First-principles data

r2SCAN+rVV10 gives the (13-41) surface of LiAlZr6I12 [R-3] a surface energy σ of 0.32 J m-2.

HSE06 hybrid DFT gives monoclinic ordered AgGaSe<sub>0.5</sub>S<sub>1.5</sub> [No. 5] a calculated band-gap energy of 2.03 eV.

r2SCAN+rVV10 gives monoclinic Cs<sub>5</sub>As<sub>3</sub>O<sub>10</sub> [No. 5] an incompressibility of 27 GPa.

DFT (PBEsol) gives rhombohedral KY<sub>4</sub>In<sub>2</sub>N<sub>3</sub> (potassium yttrium indium nitride) [No. 166] a heat of formation of -1.17 eV per atom.

r2SCAN meta-GGA predicts that the (110) surface of GeVO4 [Cmcm] has an E<sub>vac</sub> − E<sub>F</sub> of 6.49 eV.

r2SCAN+rVV10 gives monoclinic Sb<sub>7</sub>Te (40-1) [No. 12] an E<sub>vac</sub> − E<sub>F</sub> of 4.44 eV.

an optimally tuned hybrid with spin-orbit coupling gives orthorhombic Tl<sub>3</sub>NbO<sub>4</sub> (thallium niobium oxide) [No. 31] a calculated band-gap energy of 3.35 eV.

r2SCAN+rVV10 gives the (102) surface of tetragonal Tl<sub>5</sub>Bi<sub>3</sub>O (thallium bismuth oxide) [No. 140] (remark: perhaps lowered by a distortion) a surface energy σ of 0.34 J m-2.

r2SCAN meta-GGA gives rhombohedral Ti<sub>5</sub>Si (titanium silicide) [No. 155] a ρ of 4.58 g cm⁻³, a formation energy with respect to competing phases of 53 meV atom⁻¹, an E<sub>coh</sub> per atom of 4.99 eV per atom and a total DOS at the Fermi energy of 0.73 per eV per atom.

HSE06 hybrid DFT predicts that CsMgH3 [Pmmn] has a calculated smallest valence-to-conduction band separation at the same k-point of 4.08 eV.

r2SCAN meta-GGA gives monoclinic Sc<sub>2</sub>MnSe<sub>2</sub>S<sub>2</sub> [No. 8] a heat of formation of -1.76 eV per atom.

r2SCAN meta-GGA predicts that orthorhombic CaTi<sub>4</sub>O<sub>6</sub> (calcium titanium oxide) [No. 63] has a heat of formation of -3.01 eV per atom.